| Compound | Case | Method | Remark | Result |
|---|---|---|---|---|
| Si dangling-bond defect with one Si-O and two Si-Si back bonds near the interface between the HfO2/SiO2 gate dielectric and Si(001) (model 2) | 0.5 Å into the Si from interface 4, the lower (001) face of Si against SiO2, total charge -1, reaction: Si-H → H in one of that atom's back bonds | r2SCAN | one path at one site in one model; a carrier stays in the bands, so the reacting atoms have another charge; the same calculation in HSE06 missed its lab check | barrier for the forward reaction 1.96 eV; activation energy for the reverse reaction, Ea,r 0.10 eV; total-energy change from initial to final state 1.86 eV |
| a Si dangling bond (backed by three O) near the interface of SiO2 on Si0.5Ge0.5(001) strained to Si | 3.6 Å into the amorphous SiO2 from interface 2, total charge 0, reaction: Si-H → bare Si + H on a nearby anion | r2SCAN | one path at one site in one model; the same calculation in HSE06 missed its lab check | barrier for the forward reaction 3.71 eV; activation energy for the reverse reaction, Ea,r 1.14 eV; total-energy change from initial to final state 2.57 eV |
| intact Hf–O bond close to the HfO2/Si(001) interface | 1.7 Å into the amorphous HfO2 from interface 1, the upper (001) face of Si against HfO2, total charge 0, reaction: Hf-O + NH3 → Hf-NH2 + H-O | HSE06 | one path at one site in one model; the bonds that change differ from those named; not checked against measurements | barrier for the forward reaction 1.51 eV; activation energy for the reverse reaction, Ea,r 0.43 eV; total-energy change from initial to final state 1.08 eV |
| O-vacancy defect near the interface of an amorphous HfO2 film on amorphous SiO2 | 5.6 Å into the amorphous HfO2 from interface 2, total charge +1, reaction: H in the O vacancy → the vacancy + H on a nearby anion | r2SCAN | one path at one site in one model; not checked against measurements | barrier for the forward reaction 3.15 eV |
| Si dangling bond with two Si and one O back bonds near the Si(001)/SiO2 interface | 1.2 Å into the Si from interface 1, total charge 0, reaction: Si-Cl + H2O → Si-OH + HCl | r2SCAN | one path at one site in one model; an end point may not be fully relaxed; not checked against measurements | barrier for the forward reaction 1.23 eV; activation energy for the reverse reaction, Ea,r 0.14 eV; total-energy change from initial to final state 1.10 eV |
| unsaturated bond on a Ge atom bonded to three other Ge atoms, close to the interface of GeO2 on Ge(001) | 1.5 Å into the Ge from interface 2, total charge 0, reaction: Ge-H → H in one of that atom's back bonds | RPBE | one path at one site in one model; not checked against measurements | barrier for the forward reaction 1.17 eV; activation energy for the reverse reaction, Ea,r 0.28 eV; total-energy change from initial to final state 0.90 eV |
| N dangling bond (backed by two Si) near the interface of Si3N4 on Si(001) | 3.0 Å into the amorphous Si3N4 from interface 1, total charge 0, reaction: N-H + H′2 → N-H′ + HH′ | HSE06 | one path at one site in one model; not checked against measurements | barrier for the forward reaction 2.05 eV |
| SiO2 on Si0.75Ge0.25(001) strained to the silicon lattice | Si dangling bond (backed by two Si and one Ge, a centre of the Pb family) near the interface, 0.9 Å into the Si0.75Ge0.25 from interface 1, total charge 0, reaction: Si-H + NH3 → Si-NH2 + H2 | HSE06 | one path at one site in one model; not checked against measurements | barrier for the forward reaction 1.39 eV; activation energy for the reverse reaction, Ea,r 1.22 eV; total-energy change from initial to final state 0.17 eV |
| O vacancy near the interface of amorphous SiO2 on single-layer MoS2 | 4.5 Å into the amorphous SiO2 from interface 1, total charge 0, reaction: Si-Si + H2 → Si-H + H-Si | HISS | one path at one site in one model; may include a change elsewhere in the stack; not checked against measurements | barrier for the forward reaction 2.87 eV; activation energy for the reverse reaction, Ea,r 3.13 eV; total-energy change from initial to final state -0.26 eV |
| N dangling bond bonded to two Ga and one Al, close to the interface of SiO2 on polar Al0.25Ga0.75N faces | 0.8 Å into the Al0.25Ga0.75N from interface 2, the N face, (000-1), of Al0.25Ga0.75N against SiO2, total charge 0, reaction: N• + H2 → N-H + H | RPBE | one path at one site in one model; the start is hardly a minimum; the top is that of the reactants' approach, before the bond breaks; the reactants have a lower arrangement; not checked against measurements | barrier for the forward reaction 0.00 eV |
| an O vacancy near the interface of amorphous SiO2 on β-Ga2O3(-201) | 5.1 Å into the amorphous SiO2 from interface 1, total charge 0, reaction: Si-Si + a free H atom → Si• + H-Si, or a bridge of H | HSE06 | one path at one site in one model; not checked against measurements | barrier for the forward reaction 0.03 eV; activation energy for the reverse reaction, Ea,r 1.31 eV; total-energy change from initial to final state -1.27 eV |
| dangling bond of N3≡Si• type near the Si3N4 interface with both polar faces of Al0.25Ga0.75N | 1.0 Å into the amorphous Si3N4 from interface 2, the N face, (000-1), of Al0.25Ga0.75N against Si3N4, total charge 0, reaction: Si-H + NH3 → Si-NH2 + H2 | HSE06 | one path at one site in one model; not checked against measurements | barrier for the forward reaction 2.08 eV; activation energy for the reverse reaction, Ea,r 1.27 eV; total-energy change from initial to final state 0.81 eV |
| O-vacancy defect near the interface between Si4O5N2 and Si(001) | 4.7 Å into the amorphous Si4O5N2 from interface 1, total charge 0, reaction: among the atoms of Si-Si + HF, a step that breaks F-H and forms Si-H and Si-F | HISS | one path at one site in one model; a more direct path may be much lower; the start is hardly a minimum; the reactants have a lower arrangement; not checked against measurements | barrier for the forward reaction 0.02 eV |
| a regular Al-O bond near the interface of Al2O3 on Ge(001) | 0.9 Å into the amorphous Al2O3 from interface 1, the upper (001) face of Ge against Al2O3, total charge 0, reaction: Al-O + HF → Al-F + H-O | r2SCAN | one path at one site in one model; a route with other bond changes is lower; not checked against measurements | barrier for the forward reaction 0.99 eV |
| an As dangling bond (backed by two Ga) near the interface of Al2O3 on As-terminated GaAs(001) | 0.7 Å into the GaAs from interface 1, the upper As-terminated (001) face of GaAs against Al2O3, total charge 0, reaction: As-H + H′2 → As-H′ + HH′ | r2SCAN | one path at one site in one model; an end point may not be fully relaxed; more than one step, with one saddle converged; not checked against measurements | barrier for the forward reaction 1.05 eV |
| near-interface Ga dangling bond with three As back-bonds at Al2O3/In0.5Ga0.5As(110) | 1.2 Å into the In0.5Ga0.5As from interface 1, the upper (110) face of In0.5Ga0.5As against Al2O3, total charge +1, reaction: Ga-H + H on an anion → bare Ga + H2 | HISS | one path at one site in one model; an end point may not be fully relaxed; not checked against measurements | barrier for the forward reaction 1.43 eV |